First-principles data

Au3Cu2(001) [C2/m] (d_slab = 4.5 Å) was studied in BEEF-vdW (remark: doubtful: the k-mesh, or the interpolation on it, may be too coarse), where its vacuum work function equals 4.84 eV.